DFT results

According to r2SCAN, a Co interstitial (Co_{i}) in Zr–O glass (33.3 at.% Zr and 66.7 at.% O) (⟨…⟩ over sites) (remark: the same calculation in HSE06 failed its lab check; a learned potential made the glass) has a transition level above valence band (+4/+2) of 0.65 eV.
At the r2SCAN with spin–orbit coupling level, Rb2Hg2PdCl8 [C2/m] (remark: The holes are so heavy that they may hop rather than move in bands, which the calculation assumes) shows a undoped Seebeck coefficient (second, 900 K) of 267 μV/K and a undoped Seebeck coefficient (third, 900 K) of 82 μV/K.
At the r2SCAN level, RbGaCr2O8 [C2/m] (at 300 K) shows a lattice thermal conductivity (a) of 1.3 W/(m K), a lattice thermal conductivity (b) of 2.3 W/(m K) and a lattice thermal conductivity (c) of 0.71 W/(m K).
According to r2SCAN+rVV10, K3Ce3US8 [R-3m] has an electrons per atom (filled shells, U 5f) of 2.8, a band centre from the valence band top (filled shells, U 5f) of -1.24 eV, an electrons per atom (filled shells, S 3p) of 4.7 and a band centre from the valence band top (filled shells, S 3p) of -3.09 eV.
At the r2SCAN with spin–orbit coupling level, WCo7 [P-6m2] shows an orbital moments (spins along c, W) of 0.025 μB and an orbital moments (spins along a, W) of 0.040 μB.
At the r2SCAN+rVV10 level, AuGeTe [Pmn21] shows a field gradient Vzz (Au) of 26.6 ×10²¹ V/m², a field gradient's asymmetry (Au) of 0.40, a quadrupole coupling size (Au) of 351 MHz and a highest NQR line (Au) of 180 MHz.
According to r2SCAN with spin–orbit coupling, Co2Ir [C2/m] has an orbital moments (spins along [−0.91 0 1], Ir) of 0.112 μB and an orbital moments (spins along b, Ir) of 0.129 μB.
At the r2SCAN with spin–orbit coupling level, MoMn2SnN [P4/mmm] shows a magnetic anisotropy constant of 0.62 MJ/m³ and a magnetic anisotropy energy of 0.13 meV per magnetic atom.
At the r2SCAN level, RhPtSn [P63/mmc] shows a field gradient Vzz (Pt) of -11.7 ×10²¹ V/m² and a field gradient's asymmetry (Pt) of 0.00.
According to r2SCAN with spin–orbit coupling, ZrFe2Si2 [I4/mmm] has an orbital moments (spins along c, Fe) of 0.057 μB and an orbital moments (spins along a, Fe) of 0.061 μB.
According to r2SCAN with spin–orbit coupling, holes in BaReH9 (barium rhenium hydride) [P63/mmc] has a highest power factor over relaxation time (with a coefficient of at least 100 microvolt per K, 600 K) of 14 ×10¹⁰ W/(m K² s).
According to r2SCAN, Ti4CuAuN2 [P-6m2] has an elastic constant (C44) of 53.3 GPa.
At the r2SCAN level, Ba4MgGa3 [Pmm2] shows a nearest neighbours (Ga–Ga) of 2.64 Å, a nearest neighbours (Mg–Ga) of 2.64 Å and a nearest neighbours (Ba–Ga) of 3.39 Å.
According to r2SCAN with HSE06 band edges, interstitial O (O_{i}) in GeAt4O12 [P-1] (atomic chemical potentials pinned by the products of host decomposition) has a formation energy with Fermi level at valence band top (charge +1) of 0.71 eV.
According to r2SCAN, the 193Ir Mössbauer parameters of Ac2MnIrO8 [P-1] has a quadrupole splitting (Ir) of -1.54 mm/s, a field gradient Vzz (Ir) of -9.17 ×10²¹ V/m² and a field gradient's asymmetry (Ir) of 0.75.
At the r2SCAN+rVV10 with HSE06 band edges level, a Bi2Te2Se(0001)/Ga4GeO8(20-1) junction (remark: this method missed its lab check) shows a conduction offset (film less substrate) of 0.14 eV.
According to r2SCAN+rVV10, PtTeSe on Cu2WS4 has an interface dipole of 0.084 eV.
At the r2SCAN+rVV10 with HSE06 band edges level, Mo(100) on a rhombohedral GeTe(11-20) substrate (remark: this method failed a lab check: a barrier's change between two metals on one substrate) shows a hole barrier of -0.07 eV.
At the r2SCAN with HSE06 band edges level, a Sb-site vacancy (V_{Sb}) in Ba2DySbO6 [Fm-3m] shows a unpaired electrons (charge +1) of 2.
At the r2SCAN level, AgAsO2 [C2] shows a vibrational free energy (298 K) of 8 meV/atom.
At the r2SCAN with spin–orbit coupling level, FePtAl2 [P4/mmm] shows an orbital moments (spins along c, Fe) of 0.062 μB and an orbital moments (spins along a, Fe) of 0.049 μB.
According to r2SCAN with HSE06 band edges, interstitial In (In_{i}) in Mg2InPN4 [Pmn21] (remark: further charges may be stable) has a transition level above valence band (+3/+1) of 2.40 eV and a transition level below conduction band (+3/+1) of 0.82 eV.
According to r2SCAN+rVV10 with HSE06 band edges, an AlInP2(001) [zincblende (100)]/MgGeP2(001) junction, fit 2 (remark: not checked against measurements) has a valence offset (film less substrate) of 0.03 eV and a conduction offset (film less substrate) of 0.13 eV.
According to r2SCAN with spin–orbit coupling, Mn3Pd12As [P4/mmm] has a magnetic anisotropy constant of -0.38 MJ/m³ and a magnetic anisotropy energy of -0.19 meV per magnetic atom.
According to r2SCAN+rVV10, Tl2TmNpSe4 [P2/m] (remark: 4f levels left out) has a formation energy with spin-orbit coupling of -1.412 eV/atom.
At the HSE06 with spin–orbit coupling level, electrons in Sr4SbPO [I4mm] shows a highest power factor over relaxation time (with a coefficient of at least 100 microvolt per K, 900 K) of 13 ×10¹⁰ W/(m K² s).
At the r2SCAN+rVV10 level, La6IrSe3S2 [C2/m] shows a field gradient Vzz (Ir) of -22.6 ×10²¹ V/m², a field gradient's asymmetry (Ir) of 0.70, a quadrupole coupling size (Ir) of 447 MHz and a highest NQR line (Ir) of 241 MHz.
According to r2SCAN, Ba3ZnIr2O9 [P63/mmc] has a quadrupole coupling size (Ir) of 407 MHz and a highest NQR line (Ir) of 204 MHz.
At the HSE06 level, a B-site vacancy (V_{B}) in chalcopyrite CuBSe2 shows a transition level above valence band (-1/-2) of 0.66 eV, a transition level below conduction band (-1/-2) of 1.73 eV, a transition level above valence band (-2/-3) of 1.22 eV and a transition level below conduction band (-2/-3) of 1.17 eV.
According to r2SCAN, CsYb2F7 [Cmmm] has a cohesive energy of 5.02 eV/atom and a density of 5.96 g/cm³.
According to r2SCAN, Cr2MnIrN [Pmm2] has a quadrupole coupling size (Ir) of 80.8 MHz and a highest NQR line (Ir) of 41.7 MHz.
According to HSE06, interstitial P (P_{i}) in wurtzite boron monophosphide has a transition level above valence band (+1/0) of 0.72 eV, a transition level below conduction band (+1/0) of 0.99 eV, a transition level above valence band (0/-1) of 0.74 eV and a transition level below conduction band (0/-1) of 0.97 eV.